Calculated properties

- vanadium oxydibromide (VOBr2) (Immm, #71): PBEsol+DMFT largest paramagnetic-state d-shell local moment at long times 1.074 μ_B, maximum short-time (τ = 0) d-shell moment 1.690 μ_B
- ScBiS2 (C2/c, #15): PBEsol volume 23.9 Å³ per atom
- Tl2MnSnTe4 (I-42m), neutral Te-on-Sn antisite, 32-atom cell: PBEsol+DMFT (remark: not the ground state) largest paramagnetic-state d-shell local moment at long times 4.795 μ_B, maximum short-time (τ = 0) d-shell moment 4.817 μ_B
- Ni4B4ClF19 (C2, #5): mBEEF (remark: not the ground state; doubtful) theoretical largest Eg near the Fermi energy 2.211 eV
- K2PbSSe (P-1), neutral Se vacancy, 30-atom cell, from the pure elements: LDA (remark: doubtful: it includes the strain energy of another functional's geometry) formation enthalpy 2.38 eV
- Sc9Al3N2 (P-3m1), neutral Sc vacancy (13-fold site), 28-atom cell: r2SCAN electronic DOS in a window of about ±0.4 eV centered on the Fermi energy 0.675 states/eV per atom
- Li3SbS4 (I-42m), W substituting for Sb, 1 in 8: HSE06 substitutional energy -0.13 eV
- Ir3Pt (R-3m), (11-20) surface, 5.5 Å film: r2SCAN+rVV10 electronic DOS in a window of about ±0.2 eV centered on the Fermi energy 1.531 states/eV per atom